Calculated properties

We ran r2SCAN+rVV10 on cubic K6PbI8 [Fm-3m] and found that its mean Bader charge (K) is 0.83 e, its mean Bader charge (Pb) is 1.02 e and its mean Bader charge (I) is -0.75 e. When monoclinic K2Np2PuSe6 [C2/m] is calculated with r2SCAN+rVV10, the mean Bader basin volume (K) is 22.3 Å³, the mean Bader basin volume (Np) is 21.6 Å³, the mean Bader basin volume (Pu) is 20.9 Å³ and the mean Bader basin volume (Se) is 39.2 Å³.